Simulation summary

Crystal, System, Theory, Remark, ΔG°(25 °C) [kJ/mol]
"aqueous conversion of [La(H3SiO4)(OH)(H2O)6]⁺ (square antiprismatic, singlet, ligand bound by 1 O, protonated at O ×3) to [La(H3SiO4)(OH)(H2O)5]⁺ (capped trigonal prismatic, singlet, ligand bound by 1 O, protonated at O ×3)", "balanced by liquid water; ligand, in any protonation state: silicate", ωB97M-V/SMD//B3LYP-D4 with no outer waters, not checked against measurements, 4.1
"aqueous conversion of [Hg(C3H3O4)(H2O)4]⁺ (distorted trigonal bipyramidal, singlet, ligand bound by 1 carboxyl O, protonated at carboxyl O) to [Hg(C3H3O4)(H2O)5]⁺ (octahedral, singlet, ligand bound by 1 carboxyl O, protonated at carboxyl O)", "balanced by liquid water; ligand, in any protonation state: malonate", ωB97M-V/SMD//B3LYP-D4 with no outer waters, not checked against measurements, 6.9
"aqueous conversion of [Ba(C2H4NO2)(H2O)8]⁺ (capped square antiprismatic, singlet, ligand bound by 1 carboxyl O) to [Ba(C2H4NO2)(H2O)6]⁺ (capped trigonal prismatic, singlet, ligand bound by 1 carboxyl O)", "balanced by liquid water; ligand, in any protonation state: glycinate", ωB97M-V/SMD//B3LYP-D4 with 12 explicit outer waters and a learned potential's vibrations, not checked against measurements; unsure by about 10 kJ/mol, 38.0
"aqueous conversion of [Mn(C2H7NO)2(H2O)2]²⁺ (distorted octahedral, sextet, ligand bound by 2 alcohol OH and 2 amine N, protonated at coordinated alcohol O ×2) to [Mn(C2H7NO)2(H2O)3]²⁺ (octahedral, sextet, ligand bound by 1 alcohol OH and 2 amine N, protonated at alcohol O and coordinated alcohol O)", "balanced by liquid water; ligand, in any protonation state: ethanolamine", ωB97M-V/SMD//B3LYP-D4 with no outer waters, not checked against measurements, 16.2
"the aqueous conversion of [Bi(C2H6NO)(C2H8NO)(H2O)4]³⁺ (distorted pentagonal bipyramidal, singlet, ligand bound by 1 alcohol O, 1 alcohol OH and 1 amine N, protonated at amine N and coordinated alcohol O) to [Bi(C2H7NO)2(H2O)5]³⁺ (pentagonal bipyramidal, singlet, ligand bound by 1 alcohol O and 1 amine N, protonated at alcohol O and amine N)", "balanced by liquid water; ligand, in any protonation state: ethanolamine", PBE0-D3(BJ)/SMD//B3LYP-D4 with no outer waters, not checked against measurements, 28.8
"the aqueous conversion of [La(C3H2O4)(OH)(H2O)6] (distorted dodecahedral, singlet, ligand bound by 1 carboxyl O) to [La(C3H2O4)(OH)(H2O)5] (dodecahedral, singlet, ligand bound by 2 carboxyl O)", "balanced by liquid water; ligand, in any protonation state: malonate", LC-ωPBE-D3(BJ)/SMD//B3LYP-D4 with no outer waters, not checked against measurements, -3.1
"the aqueous conversion of [Y(C2H3O2)2(H2O)5]⁺ (tricapped trigonal prismatic, singlet, ligand bound by 4 carboxyl O) to [Y(C2H3O2)2(H2O)7]⁺ (tricapped trigonal prismatic, singlet, ligand bound by 2 carboxyl O)", "balanced by liquid water; ligand, in any protonation state: acetate", LC-ωPBE-D3(BJ)/SMD//B3LYP-D4 with no outer waters, not checked against measurements, 35.8
"aqueous conversion of [Zn(H2PO4)3(H2O)3]⁻ (octahedral, singlet, ligand bound by 2 phosphoryl O and 1 phosphoryl OH, protonated at coordinated phosphoryl O and phosphoryl O ×5) to [Zn(H2PO4)3(H2O)]⁻ (tetrahedral, singlet, ligand bound by 3 phosphoryl O, protonated at phosphoryl O ×6)", "balanced by liquid water; ligand, in any protonation state: phosphate", PBE0-D3(BJ)/SMD//B3LYP-D4 with no outer waters, not checked against measurements, -18.6
"the aqueous conversion of [Mo(C4H3O6)(OH)(H2O)2] (octahedral, triplet, ligand bound by 1 alcohol O and 2 carboxyl O, protonated at alcohol O) to [MoO(C4H4O6)(H2O)3] (octahedral, singlet, ligand bound by 1 alcohol O and 1 carboxyl O, protonated at alcohol O and carboxyl O)", "balanced by liquid water; ligand, in any protonation state: L-tartrate", LC-ωPBE-D3(BJ)/SMD//B3LYP-D4 with no outer waters, not checked against measurements, 34.6
"the aqueous conversion of [Sn(C6H4O7)(H2O)]²⁻ (seesaw, singlet, ligand bound by 1 alcohol O and 2 carboxyl O) to [Sn(C6H4O7)]²⁻ (trigonal pyramidal, singlet, ligand bound by 1 alcohol O and 2 carboxyl O)", "balanced by liquid water; ligand, in any protonation state: citrate", ωB97M-V/SMD//B3LYP-D4 with 12 explicit outer waters and a learned potential's vibrations, not checked against measurements; unsure by about 10 kJ/mol, 33.0
"the aqueous conversion of [Pt(CH2N5)(OH)(H2O)2] (square planar, singlet, ligand bound by 1 ring N) to [Pt(CH3N5)(OH)2(H2O)] (square planar, singlet, ligand bound by 1 ring N, protonated at ring N)", "balanced by liquid water; ligand, in any protonation state: 5-aminotetrazolate", PBE0-D3(BJ)/SMD//B3LYP-D4 with no outer waters, not checked against measurements, 5.0
"the aqueous conversion of [Sc(C4H3O6)(H2O)4] (distorted capped trigonal prismatic, singlet, ligand bound by 1 alcohol O and 2 carboxyl O, protonated at alcohol O) to [Sc(C4H4O6)(OH)(H2O)3] (octahedral, singlet, ligand bound by 2 carboxyl O, protonated at alcohol O ×2)", "balanced by liquid water; ligand, in any protonation state: L-tartrate", ωB97M-V/SMD//B3LYP-D4 with no outer waters, not checked against measurements, 17.4